First-principles data

DFT (r2SCAN) run on NaNbSeS (P63mc) finished: vibrational free energy (50 K) = 39 meV/atom, vibrational free energy (100 K) = 37 meV/atom, vibrational free energy (200 K) = 23 meV/atom, vibrational free energy (298 K) = -1 meV/atom, vibrational free energy (600 K) = -115 meV/atom, vibrational free energy (1000 K) = -326 meV/atom
r2SCAN+rVV10 run on ordered Mg₀.₅Hg₀.₅Se (R3m) finished: vibrational free energy (50 K) = 25 meV/atom, vibrational free energy (100 K) = 18 meV/atom, vibrational free energy (200 K) = -9 meV/atom, vibrational free energy (298 K) = -47 meV/atom, vibrational free energy (600 K) = -207 meV/atom, vibrational free energy (1000 K) = -479 meV/atom